First-principles data

According to r2SCAN on HSE06 geometries, a defect pair of a vacancy on the Si sublattice and a H interstitial in 4H-carborundum [P6₃mc] (4H polytype, charge -2, spin 1/2, on the quasi-cubic site of Si, about C1 symmetry, nucleus: Si with 4 C at 1.83 to 1.90 Å, 1.83 Å from the atom with the most spin, the higher in isotropic coupling's size of 2 such) (remark: the isotropic part lacks core polarization) has an isotropic part of the ²⁹Si hyperfine tensor of 31.9 MHz and a ²⁹Si anisotropic hyperfine parameter b (with A∥ = a + 2b) of 0.51 MHz.

At the r2SCAN+rVV10 level, a surface N atom (bonded to 5 Ti, and to Ga of the adsorbate; level with the adsorbate-free surface's top heavy atom) beside intact adsorbed GaMe3 on clean TiN(100) (adsorbed at a surface density of 0.86 × 10¹⁴ per cm²) shows a min. N-Ti bond distance of 2.17 Å, a d_max(N–Ti) of 2.18 Å and a length of the N-Ga bond to the adsorbed species of 2.07 Å.

At the transition-state theory on PBEsol with r2SCAN+rVV10's prefactor level, a ruthenium adatom on copper (111) (remark: the same calculation in r2SCAN+rVV10 missed its lab check on barriers; only a scale, as the barrier is under 3 kT) shows an adatom hop rate per path along the easy diffusion direction at 25 °C of 8.9e+11 s⁻¹, an adatom hop rate per path along the easy diffusion direction at 100 °C of 1e+12 s⁻¹, an adatom hop rate per path along the easy diffusion direction at 250 °C of 1.2e+12 s⁻¹ and an adatom hop rate per path along the easy diffusion direction at 400 °C of 1.3e+12 s⁻¹.

According to r2SCAN+rVV10 with HSE06 band edges, a W interstitial in cubic indium(III) phosphide [F4̄3m] (remark: a lower state may be missing; a charge may not be stable; a further charge may be stable) has a most positive stable charge of 4 e.